Within RPBE on rescaled r²SCAN geometries, (110) cleavage with Cu replacing Ni atoms at the fracture plane in cubic AlNi [Pm-3m] (1 Cu per 4 primitive 2D cells (2.16 nm⁻²), neutral cell, cleavage plane between layers 2.02 Å apart, both faces expose Ni and Al) (remark: not checked against measurements) is found to have a change in the relaxed work of separation per Cu atom (its segregation energy from the crystal to the new surface, negative if it embrittles) of -0.37 eV, a relative change in the relaxed work of separation (from the pure crystal's) of -4.3 % and a relaxed work of separation (both faces together) of 2.75 J/m².